DFT results

Within r2SCAN with semicore states, a Ga atom (bonded to 5 O at 1.82 to 2.15 Å) in amorphous InGaZnO4 (cooled at 270 K/ps) (defect-free, quenched sample 6) (remark: such values missed their lab check; a learned potential made the glass) is found to have a ⁷¹Ga quadrupolar coupling constant C_Q of -18.3 MHz.